First-principles data

With r2SCAN meta-GGA, we obtain for bismuth tantalum oxide (BiTaO₄) (No. 30) a bulk modulus of 109 GPa.
With r2SCAN meta-GGA, we obtain for Sc8SiTe3 (Pm) a Fermi-level density of states g(E_F) in the presence of SOC of 0.57 per eV per atom.